Simulation summary

r2SCAN meta-GGA gives neutral Ag on the Al site (Ag_Al) (next to 2 Ag and 10 Cu) in intermetallic Ag2Cu7Al3 (Imm2, orthorhombic) (36-atom host supercell, chemical potentials taken from the elemental phases) a formation enthalpy of 1.08 eV.

PBEsol+DMFT predicts that the intermetallic Ni3Cu (010) surface (C2/m, monoclinic) (3.7 Å thick film) has a maximum dynamically screened moment of a d shell in the paramagnetic state of 0.663 μB, a largest instantaneous d-electron local moment of 1.026 μB and an effective mass enhancement of 3.951.

MGGAC predicts that an atomically thin sheet of Ca3Cu2O4Br2 (I4/mmm, tetragonal) (2-layer) has a work function of 5.80 eV.

r2SCAN+D3(BJ)-ATM predicts that V5Au (Cmmm) has an electronic DOS in a window of about ±0.4 eV centered on the Fermi energy of 0.947 states/eV per atom.

r2SCAN meta-GGA gives the intermetallic Pt3Ni5 (110) surface (P4/mmm, tetragonal) (3.8 Å thick film) (remark: doubtful) an electronic DOS in a window of about ±0.2 eV centered on the Fermi energy of 1.044 states/eV per atom.

HSE06 hybrid DFT predicts that CdSiSbAs (I2_12_12_1, orthorhombic) has a volume per atom of 27.0 Å3/atom.

r2SCAN meta-GGA predicts that intermetallic Ti5InGa2 (I4/mcm, tetragonal) has an electronic DOS in a window of about ±0.4 eV centered on the Fermi energy of 1.191 states/eV per atom.

DD-r2SCANH gives a S-for-Se substitution (S_Se) (next to 3 Cd and 1 Mg) in magnesium cadmium zinc selenide MgCd6ZnSe8 (P-42m, tetragonal) (1-in-16 replacement) a computed largest gap near EF of 2.264 eV and a computed gap between the highest occupied and lowest unoccupied levels of 2.264 eV.

PET-OMAD-S (machine-learned potential) gives Al5AsTe4 (Immm, orthorhombic) an enthalpy of formation of -0.24 eV/atom.

r2SCAN+rVV10 predicts that a Ga-for-Ni substitution (Ga_Ni) (site 2 of 5) in intermetallic Fe4Co2PtNi9 (Pmmm, orthorhombic) (doped with 11.1% gallium) has an electronic DOS in a window of about ±0.4 eV centered on the Fermi energy of 0.581 states/eV per atom, a degree of spin polarisation around EF of -51.51 %, a net spin magnetization integrated over the cell of 21.54 μB and a largest local spin magnetic moment μ_spin of 3.225 μB.

r2SCAN+rVV10 gives the rubidium cadmium chromium chloride RbCdCrCl6 (P312, trigonal) a largest local spin magnetic moment μ_spin of 2.819 μB.

DFT-LDA predicts that the (010) surface of HgZn2Te3 (Imm2) (19.7 Å film) has an electron affinity χ of 4.51 eV.

DFT-LDA predicts that UAsSb (P4/nmm, tetragonal) has an electronic DOS in a window of about ±0.4 eV centered on the Fermi energy of 2.027 states/eV per atom and a largest local spin magnetic moment μ_spin of 1.524 μB.

HSE06 hybrid DFT gives the intermetallic La3IrPt2 (100) surface (C2/m, monoclinic) (13.7 Å thick film) (remark: doubtful: it includes the strain energy of another functional's geometry) an E_surf of 1.02 J/m².

r2SCAN meta-GGA gives Fe8Co4Si3Ge (P-43m, cubic) a volume per atom of 11.0 Å3/atom.

optB88-vdW gives the intermetallic MnIr3Al2 (10-10) surface (P-3m1, trigonal) (14.7 Å thick film) an electronic DOS in a window of about ±0.2 eV centered on the Fermi energy of 0.521 states/eV per atom, a degree of spin polarisation around EF of 29.81 % and a largest local spin magnetic moment μ_spin of 3.413 μB.